Calculated properties

| compound | system | theory | remark | result |
|---|---|---|---|---|
| CuAu-I ordered InGaAs2 | vacant Ga site, In and Ga in alternate (001) planes (the real alloy is mostly random), charge -3, atom: As with 1 Ga at 2.43 Å and 2 In at 2.60 Å, 2.2 Å from the defect | r2SCAN ΔSCF | such values missed their lab check; one k-point can split like atoms by about 0.3 eV | As 3d binding energy shift with respect to the pristine bulk -1.17 eV; As 3d initial-state CLS vs. defect-free bulk -1.12 eV; screening contribution to the As 3d binding-energy shift with respect to the pristine crystal -0.05 eV |
| Al2O3 on As-terminated In0.5Ga0.5As(001) | As atom (bonded to 1 Al at 2.43 Å, 1 Ga at 2.44 Å and 1 In at 2.61 Å; 4.5 Å from the defect's centre; 1.0 Å into the In0.5Ga0.5As from the interface) at an As dangling bond (backed by one Al, one Ga and one In) (charge -1; 0.8 Å into the In0.5Ga0.5As from the interface) in a stack | PBEsol ΔSCF on HSE06 geometries | atoms' shifts narrowly missed their lab check; one small model of the interface; the alloy is an ordered stand-in | As 3d core-level shift relative to the same atom in the defect-free structure -0.16 eV; initial-state contribution to the As 3d core-level shift relative to the same atom without the defect -0.16 eV; final-state (screening) contribution to the As 3d binding energy shift relative to the same atom in the defect-free structure 0.00 eV |
| cubic GaAs | Ga self-interstitial, charge +1, atom: As with 5 Ga at 2.46 to 2.88 Å, 2.9 Å from the defect | r2SCAN ΔSCF | such values missed their lab check; one k-point can split like atoms by about 0.3 eV | As 3d binding energy shift with respect to the pristine bulk 0.28 eV; As 3d initial-state CLS vs. defect-free bulk 0.39 eV; screening contribution to the As 3d binding-energy shift with respect to the pristine crystal -0.11 eV |